DFT results

| formula | system | functional | remark | result |
|---|---|---|---|---|
| diffusion of the pair of substitutional Ti and a vacancy on Ni sites along the (110) twin boundary in MnP-type NiSi | - | RPBE | not checked against measurements | migration barrier (along [001]) 2.10 eV; migration barrier (along [1-10]) 2.41 eV; migration barrier in the easiest direction minus the bulk's 0.05 eV; migration barrier in the easiest direction minus the bulk's, plus the segregation energy -1.14 eV |
| amorphous In-Ga-Zn oxide (In:Ga:Zn = 2:3:1) | O atom (bonded to 2 In and 1 Ga; 3.26 Å from the defect) at an O vacancy with one H 5.5 Å away (charge +1; as H on metal; the missing O was bonded to 1 In and 2 Ga; the metals nearest to the vacant site are Ga at 1.8 Å, Ga at 2.1 Å, In at 2.3 Å, Ga at 2.8 Å and Ga at 3.3 Å) | HSE06 on r²SCAN geometries | such values missed their lab check; a learned potential made the glass | quadrupole coupling C_Q of ¹⁷O 5.81 MHz |